Calculated properties

According to optPBE-vdW, SiSbTe3 [R-3] has a lowest optical phonon at the zone centre (negative if imaginary) of 36.19 cm⁻¹.

At the r²SCAN-L level, a neutral molybdenum monovacancy in Ti3Mo2Ni [P4/mmm] (24-site supercell) shows a density of states within about 0.4 eV of the Fermi level of 1.104 states/eV per atom.